Simulation summary

| Formula | Symmetry | Case | Functional | Remark | Result |
|---|---|---|---|---|---|
| SiO2 (amorphous, densified) | - | reaction Si-O + HCl → Si-Cl + H-O of one molecule with one Si-O bond, host alone without the guest molecule, one representative 1.62 Å bond in a 137° Si–O–Si linkage, with 4 O ligands on the Si to be attacked and 2 Si on the leaving O | r2SCAN+rVV10 | the glass is a bond-switching model | Bader charge on the attacked Si atom 3.27 e; partial charge (Bader) on the leaving O -1.63 e |
| gaseous MoO(NMe2)2 | - | name: bis(dimethylamido)oxomolybdenum | G0W0@ωB97X-D3(BJ)//ωB97X-D3(BJ) | not checked against measurements | IE of occupied level 7, numbered from the top with degenerate levels merged 12.4 eV; IE of occupied level 8, numbered from the top with degenerate levels merged 13.2 eV; IE of occupied level 9, numbered from the top with degenerate levels merged 13.2 eV; IE of occupied level 10, numbered from the top with degenerate levels merged 13.7 eV; IE of occupied level 11, numbered from the top with degenerate levels merged 14.2 eV; IE of occupied level 12, numbered from the top with degenerate levels merged 15.6 eV |
| GaAlAs2 (P-4m2) with C on 6.25% of the Ga sites (6.8×10²⁰ cm⁻³) | - | ordered alloy, periodic array of neutral dopants, at the undoped r2SCAN lattice, no spin-orbit coupling | TASK on r2SCAN geometries | not checked against measurements | change in VBM energy due to doping, with the host atom cores as reference -0.003 eV; spectral weight retained by the valence band edge 97 %; C contribution to the valence band maximum 0.5 %; minority-minus-majority spin splitting of the valence band maximum (VBM) 0.014 eV |
| H diffusion along the Σ7 (21-30)[0001] symmetric tilt grain boundary in hcp Ru | - | - | PBEsol | the same calculation in r2SCAN missed its lab check | energy of the segregated solute minus that at its most stable site in bulk Ru -0.32 eV |
| the gas-phase protolysis Ta(CH3O)(CH3)2Cl2 + CH3OH → Ta(CH3O)2(CH3)Cl2 + CH4 | - | - | r2SCAN-D4//ωB97X-D3(BJ) | the same calculation in ωB97M-V missed its lab check on transition metals' reaction enthalpies | enthalpy change from reactants to products at 298 K -175.6 kJ mol⁻¹ |
| BN | F-43m | Mg on B's site next to interstitial H, charge -2, Cs symmetry, local vibrational mode: the 3rd highest of 3, a bend or wag of H across its bond to B | PBEsol at r2SCAN's lattice | - | harmonic wavenumber 1715 cm⁻¹ |
| A-type La2O3 | - | substitutional N impurity at the O site next to a substitutional Si impurity at the La site, charge +2, on the O site with 4 La at 2.37 to 2.45 Å, atom: Si with 3 O at 1.65 to 1.67 Å and 1 N at 1.77 Å, part of the defect | HSE06 ΔSCF on r2SCAN geometries | such values missed their lab check; the frozen core may make Si's shifts 10 to 20% too large | ΔEB(Si 2p) relative to Si_La (q = +1) -0.14 eV |
| hydroxylated α-Al2O3(1-102) (4.1 terminal OH/nm², 4.1 bridging OH/nm²) | - | band of the Al-O stretch of OH bonded to Al (one mode per cell) at the reacting site before the step O-H* + SiMe3(NMe2) → O-SiMe3* + HNMe2, 1.2 nm² surface cell | rev-vdW-DF2 | such values missed their lab check in r2SCAN+rVV10 | harmonic wavenumber 647 cm⁻¹ |
| Ru solute at the fcc Rh Σ3 (111)[1-10] STGB (coherent twin) | - | substitutional at Rh site, 1.33 solute atoms/nm² | r2SCAN | the solute's site lies off the boundary plane | minimum Ru-Rh distance 2.67 angstrom; ruthenium solute charge by Bader partitioning 0.23 e; dilation normal to the GB plane relative to the clean GB 0.00 angstrom |
| monoclinic ZrO2 | P21/c | Al on Zr's site next to Cl on O's site, charge -1, spin 1/2, on the O site with 3 Zr at a mean 2.09 Å, about C1 symmetry, nucleus: Zr with 7 O at 2.05 to 2.31 Å, 5.65 Å from the atom with the most spin | r2SCAN on HSE06 geometries | not checked against measurements | e²qQ/h (⁹¹Zr) -25.5 MHz |
| amorphous In-Ga oxide (In:Ga = 1:5) | - | Ga atom (bonded to 4 O; 3.24 Å from the defect) at an O vacancy holding two H (charge +2; as one H on metal and a hydroxyl; the missing O was bonded to 3 Ga; nearest metals Ga at 1.8 Å, Ga at 2.1 Å, Ga at 2.1 Å, Ga at 3.1 Å and Ga at 3.6 Å) | r2SCAN | such values missed their lab check; a learned potential made the glass | C_Q(⁷¹Ga) -14.2 MHz; EFG asymmetry parameter η 0.67 |
| 3R-MoS2 | - | Mn interstitial defect | r2SCAN+rVV10 | a lower state may be missing | number of unpaired spins in charge state +2 5; number of unpaired spins in charge state +1 4; number of unpaired spins in charge state -1 2; μ_Mn in the PAW sphere at defect charge state q = +2 4.20 μB; μ_Mn in the PAW sphere at defect charge state q = +1 3.98 μB; μ_Mn in the PAW sphere at defect charge state q = -1 3.22 μB |
| hydroxylated wurtzite ZnO(0001), with 5.6 bridging OH per nm² | - | C atom (in CH4GaO; bonded to 3 H and Ga) of the adsorbed product of the step O-GaMe2* + H2O → O-GaMe(OH)* + CH4 (earlier: GaMe3 binds at O-H and loses Me as CH4), coverage 0.92 per nm² | HSE06 ΔSCF on r2SCAN+rVV10 geometries | not checked against measurements; the slab has an unscreened polarization field; the product may have lower forms | C 1s CLS (ref.: C bonded to 3 H and Ga in GaMe3 gas) -2.03 eV |
| TiSi2 | Fddd, no. 70 | C54, b < a < c, uniaxial strain ⊥ (010), transverse lattice vectors fixed | r2SCAN | - | Ti-Si bond length (most elongated bond of this type) under a tensile strain of 15% 3.071 angstrom |
| gas-phase DEA reaction TaF4(NCO) + e⁻ → TaF3(NCO) + F⁻ | - | - | CCSD(T)//ωB97X-D3(BJ) | not checked against measurements | thermochemical threshold at 0 K 2.62 eV |
| wurtzite AlN | - | substitutional Co impurity at the Al site, charge +1, spin 5/2, about C3v symmetry, nucleus: Al with 4 N at 1.89 Å, 4.99 Å from the atom with the most spin | DD-PBE0 on HSE06 geometries | the isotropic part lacks core polarization | a_iso(²⁷Al) 0.20 MHz; ²⁷Al dipolar hyperfine coupling b (A∥ = a_iso + 2b) 0.16 MHz |
| an N vacancy with added H near the interface of Si3N4 on the polar faces of GaN | - | 1.5 Å into the amorphous Si3N4 from interface 1, the Ga face, (0001), of GaN against Si3N4 | r2SCAN | one site in one model; the passivant doesn't stay bonded at the defect; the defect moves or rebonds away from this site; this method missed its lab check | r(N-H) at charge 0 1.028 angstrom; harmonic N-H bond-stretching frequency, q = 0 3188 cm⁻¹; anharmonically corrected N-H stretching frequency, q = 0 2945 cm⁻¹; harmonic N–deuterium stretch wavenumber, q = 0 2330 cm⁻¹; anharmonic N-deuterium stretching vibrational frequency in the 0 charge state 2201 cm⁻¹ |
| the reaction NH3* → NH2* + H* on Mo(321) precovered with 7.2 Br per nm² | - | 1.11 nm² cell | harmonic transition-state theory on optB88-vdW//rev-vdW-DF2 | the same calculation in rev-vdW-DF2 missed its lab check on clean surfaces' barriers; any barrier to entering the layer is left out | log10 of the reactive uptake coefficient at 300 °C, excluding site blocking by the layer -1.7 |
| bare W(100) surface | - | one impact of a neutral 15 eV He atom, normal incidence, impact line 1.86 Å from one top W atom and 1.91 Å from another top W atom, slab at 0 K | RPBE on r2SCAN geometries | not checked against measurements; a longer run might end differently; one trajectory, not a mean; too near zero to tell its sign | energy of the relaxed slab containing the He, plus the ejecta at rest, minus that of the untouched slab and the free projectile 0.01 eV |
| indium zinc oxide (amorphous, 1 In per 1 Zn) | - | O atom (bonded to 2 In and 2 Zn; 3.58 Å from the defect) at an O vacancy (charge +2; the missing O was bonded to 1 In and 3 Zn; nearest metals In at 1.9 Å, Zn at 2.2 Å, Zn at 2.6 Å, Zn at 3.0 Å and Zn at 3.3 Å) | HSE06 on r2SCAN geometries | such values missed their lab check; a learned potential made the glass; includes a lasting rearrangement of the glass | ¹⁷O quadrupolar coupling constant C_Q 3.05 MHz |
| pristine rutile TiO2(110) | - | N atom (in H3N2; bonded to 2 H and N, and to Ti of the surface) of the adsorbed product of the step N2H4 → NHNH2* + H* (N2H4 dissociates at a bond to H), at a coverage of 0.87/nm² | r2SCAN ΔSCF on r2SCAN+rVV10 geometries | not checked against measurements; the product may have lower forms | N 1s BE shift (reference: N attached to N and 2 H in N2H4 vapor) 0.44 eV; initial-state contribution to the N 1s core-level shift relative to N bonded to 2 H and N in gas-phase N2H4 2.90 eV; core-hole screening contribution to the N 1s binding energy shift with respect to N bound to 2 H and another N in gaseous N2H4 -2.46 eV |
| reaction Co(iPr-amd)2* → Co(CH3CH(CH3)NC(CH3)NC(CH3)CH3)(iPr-amd)* + H* on Co/Si-terminated CoSi(100) precovered with 20.5 Co per nm² | - | 1.56 nm² cell, iPr-amd: N,N'-diisopropylacetamidinate | harmonic transition-state theory on optB88-vdW//rev-vdW-DF2 | the same calculation in rev-vdW-DF2 missed its lab check on clean surfaces' barriers; may be too fast, as any rise to the separated fragments isn't counted | log₁₀ of the forward rate constant kf (s⁻¹) at 200 °C 5.2; log₁₀ of the forward rate constant kf (s⁻¹) at 300 °C 6.5; log₁₀ of the forward rate constant kf (s⁻¹) at 400 °C 7.5; log10 of the reaction probability per gas-surface collision at 300 °C 0.0 |
| pristine Ag(111) | - | ordered monolayer of the carboxylic acid C13H23F3O2 (R-COOH → RCOO* + ½ H2, R = 12,12,12-trifluorododecyl), 3.97 × 10¹⁴ molecules/cm², 2 per cell | optB88-vdW on rev-vdW-DF2 geometries | not checked against measurements; noisy by about 0.05 eV | work function of the bare surface 4.81 eV |
| amorphous Ga2O3 | - | O atom (bonded to 4 Ga; 3.74 Å from the defect) at an O vacancy (charge +2; the missing O was bonded to 3 Ga; nearest metals Ga at 1.9 Å, Ga at 1.9 Å, Ga at 2.0 Å, Ga at 3.1 Å and Ga at 3.2 Å) | LAK on r2SCAN geometries | such values missed their lab check; a learned potential made the glass | ¹⁷O quadrupolar coupling constant C_Q 2.47 MHz |
| indium gallium oxide (amorphous, 1 In per 1 Ga) | - | O atom (neighbours Ga at 1.84 Å (which has 4 O), In at 2.11 Å (3 O), In at 2.13 Å (5 O); 1.97 Å from the defect) at an O vacancy with one H 3.4 Å away (charge -1; as H on metal; the missing O was bonded to 3 In and 1 Ga; the metals nearest to the vacant site are In at 1.5 Å, In at 2.0 Å, Ga at 2.2 Å, In at 3.3 Å and Ga at 3.6 Å) | r2SCAN | not checked against measurements; a learned potential made the glass; metals trap two of the electrons, and in HSE06 such forms are almost never as stable as charge +1; without the cell's charged background, about 0.2 eV higher per unit of positive charge; with the core hole its sign may differ | initial-state O 1s core-level shift (CLS) from the mean O binding energy in the defect-free film -0.03 eV; initial-state ΔBE(O 1s) vs. the same atom without the defect -0.78 eV |
| single H substituting for one O in amorphous Ga–Zn oxide of composition Ga:Zn = 5:1 | - | site average | HISS | a learned potential made the glass; not checked against measurements; at some sites another trap is over 1 eV lower | EC − ε(+1/-1) after any downhill hop in each charge state 0.17 eV |
| amorphous In-Ga-Zn oxide (In:Ga:Zn = 1:3:6) | - | O atom (bonded to 1 In and 3 Zn at 1.93 to 2.19 Å), defect-free, quenched sample 8 | HSE06 on r2SCAN geometries | such values missed their lab check; a learned potential made the glass | ¹⁷O quadrupolar coupling constant C_Q 1.80 MHz |
| indium gallium oxide (amorphous, 1 In per 2 Ga) | - | O atom (bonded to 1 In and 2 Ga; 3.44 Å from the defect) at an O vacancy holding one H (charge -1; as H on metal; the missing O was bonded to 2 In and 1 Ga; nearest metals In at 1.6 Å, Ga at 1.8 Å, In at 2.5 Å, Ga at 3.1 Å and Ga at 3.3 Å) | HSE06 on r2SCAN geometries | such values missed their lab check; a learned potential made the glass; metals trap two of the electrons, and in HSE06 such forms are almost never as stable as charge +1 | ¹⁷O quadrupolar coupling constant C_Q 5.71 MHz |
| bixbyite In2O3 | Ia-3 | Mg on In's site next to N on O's site, charge +2, spin 1, on the In site with 6 O at a mean 2.19 Å, about C1 symmetry | HSE06 | - | N↑ − N↓ summed over all In atoms 0.05 electrons; N↑ − N↓ summed over all Mg atoms 0.01 electrons; N↑ − N↓ summed over all N atoms 1.24 electrons; N↑ − N↓ summed over all O atoms 0.70 electrons |
| 4H-SiC | P63mc | Al on Si's site next to a vacancy of C, in its lowest form at each charge | HSE06 | the spin is unsure; not checked against measurements | ΔV_rel (q = -1, EF = EV) 0.8 Å³; defect relaxation volume in charge state -1 at EF = E_CBM 0.5 Å³; linear strain dependence of the formation energy under in-plane biaxial tension on (001), defect charge -1, Fermi level pinned at the valence band edge 144 meV/%; rate of change of the formation energy with uniaxial-stress tensile strain along [100], q = -1, Fermi energy at the valence band edge, lowest value over orientations 23 meV/%; max ∂E_form/∂ε for [100] uniaxial stress, tension positive, maximum taken over orientations, charge state q = -1, εF = VBM 125 meV/% |
| amorphous In-Ga-Zn-O (In:Ga:Zn = 3:2:1) | - | O atom (bonded to 2 Ga and 2 Zn; to 2 Ga and 1 Zn without the defect; 3.69 Å from the defect) at an O vacancy (charge +2; the missing O was bonded to 1 In and 2 Ga; nearest metals In at 2.3 Å, Ga at 2.3 Å, Ga at 2.4 Å, In at 2.9 Å and In at 3.4 Å) | HSE06 on r2SCAN geometries | such values missed their lab check; a learned potential made the glass; includes a lasting rearrangement of the glass | ¹⁷O quadrupolar coupling constant C_Q 2.87 MHz |
| gallium zinc oxide (amorphous, 1 Ga per 2 Zn) | - | Zn atom (bonded to 4 O; to 3 O without the defect; 2.57 Å from the defect) at interstitial H (charge -1; as a hydroxyl; nearest metals Zn at 2.4 Å, Zn at 2.6 Å, Zn at 2.6 Å, Zn at 2.6 Å and Zn at 2.7 Å) | r2SCAN | not checked against measurements; a learned potential made the glass; metals trap two of the electrons, and in HSE06 such forms are almost never as stable as charge +1; includes a lasting rearrangement of the glass; without the cell's charged background, about 0.2 eV higher per unit of positive charge; with the core hole its sign may differ | initial-state Zn 1s core-level shift (CLS) from the mean Zn binding energy in the defect-free film 0.29 eV; initial-state ΔBE(Zn 1s) vs. the same atom without the defect -0.79 eV |